Computed values

r²SCAN gives HfZr2WC4 (space group R-3m, No. 166) a mass density of 10.20 g/cm³, an energy relative to the most stable decomposition products of 18 meV/atom, a cohesion energy of 7.82 eV/atom and an electronic DOS g(E_F) of 0.06 per eV per atom.
the study of adsorption in HSE06+D4 (starting from r²SCAN+rVV10's structures) gives AgBe2AlTe4 (110) (space group I-4, No. 82) (slab: large) a HSE06-D4 adsorption energy of CO of -0.97 eV.
GGA-PBEsol gives BaPt4CdB2 (space group I-42m) a V/N of 20.1 Å³/atom.
r²SCAN gives Hf2NbSi2 (space group P4/mbm, No. 127) a mass density of 9.75 g/cm³, an energy relative to the most stable decomposition products of -30 meV/atom, a cohesion energy of 6.56 eV/atom and an electronic DOS g(E_F) of 0.34 per eV per atom.